monoclinic ZrS₂I₂ (C2/m), 2D sheet, 2-layer by TASK => computed band gap 2.10 eV